Simulation summary

| Compound | Symmetry | Method | Bulk modulus [GPa] |
|---|---|---|---|
| BaCuPdF6 | C2 | r²SCAN | 58 |
| Ba2Ge5Si3O18 | P-6 | r²SCAN | 125 |
| Ge1 S2 Sc3 | P-3m1 | r²SCAN | 90 |
| Ag1 C1 Sc2 | R-3m | r²SCAN | 88 |